Formula, Space group, Method, Mean K–neighbor distance (18 nearest neighbors) [Å]
CsK3Ag4Ti2Te8, "Amm2, orthorhombic", DFT (r2SCAN), 4.164